formula  system  theory  mean bond length from Co to F [Å]  mean bond length from Co to water [Å]  number of hydrogen bonds donated to the outer waters  number of hydrogen bonds accepted from the outer waters
aqueous [CoF4(H2O)2]²⁻ ion  octahedral, S = 3/2  B3LYP-D4/C-PCM with 12 explicit outer waters  2.070  2.186  4  10